The nearest metal to an H on metal at an O vacancy holding one H (charge +1) in low-density non-crystalline InGaZnO4 (mass density 5.53 g/cm³) was studied in DFT (r2SCAN) (remark: such values missed their lab check; a learned potential made the glass; some sites include a lasting rearrangement of the glass), where its size of the quadrupole coupling C_Q of ⁶⁷Zn (mean over 4 sites where that is Zn) equals 21.4 MHz, its size of the quadrupole coupling C_Q of ⁶⁷Zn (lowest of 4 sites where that is Zn) equals 19.2 MHz, its size of the quadrupole coupling C_Q of ⁶⁷Zn (highest of 4 sites where that is Zn) equals 26.5 MHz, its scatter (1σ) of the size of the quadrupole coupling C_Q of ⁶⁷Zn (over 4 sites where that is Zn) equals 3.5 MHz, its size of the quadrupole coupling C_Q of ⁷¹Ga (mean over 14 sites where that is Ga) equals 17.5 MHz and its size of the quadrupole coupling C_Q of ⁷¹Ga (lowest of 14 sites where that is Ga) equals 9.2 MHz.
The Pd_Si defect in low quartz (silica) (lowest-energy configuration for each charge state) was studied in HSEsol (remark: the supercell may bias an open shell's anisotropy; not checked against measurements), where its lowest principal value of the elastic dipole (positive if it expands the crystal) (charge +1, Fermi level at the valence band top) equals -5.9 eV, its middle principal value of the elastic dipole (positive if it expands the crystal) (charge +1, Fermi level at the valence band top) equals -0.5 eV and its highest principal value of the elastic dipole (positive if it expands the crystal) (charge +1, Fermi level at the valence band top) equals 5.3 eV.
Ru(acac)2(CO)2 adsorbed on Ru(0001) (acac: acetylacetonate) was studied in r²SCAN+rVV10//rev-vdW-DF2 (remark: the same calculation in rev-vdW-DF2 missed its lab check on binding energies), where its harmonic free energy of adsorption at 10 Pa (200 °C) equals -2.10 eV, its harmonic free energy of adsorption at 10 Pa (300 °C) equals -1.74 eV and its harmonic free energy of adsorption at 10 Pa (400 °C) equals -1.39 eV.
Within RPBE//rev-vdW-DF2, the elementary step SiCl3I* → SiCl3* + I* on the Si-terminated (011) surface of MnP-type RhSi (axes b < a < c) (remark: not checked against measurements) is found to have a reaction energy (each species adsorbed separately) of -0.79 eV.
Within hybrid DFT (HSE06), a V_O-Ti_Hf pair in monoclinic hafnia (P21/c) (charge -1, spin 1/2, on the O site with 3 Hf at a mean 2.08 Å, about C1 symmetry, nucleus: O with 2 Hf at 2.02 to 2.03 Å and 1 Ti at 2.06 Å, 2.06 Å from the atom with the most spin) is found to have a principal ¹⁷O hyperfine value (smallest in size) of 1.68 MHz, a principal ¹⁷O hyperfine value (middle in size) of 6.00 MHz, a principal ¹⁷O hyperfine value (largest in size) of 7.72 MHz and a core-polarization part of the isotropic ¹⁷O hyperfine coupling of -0.65 MHz.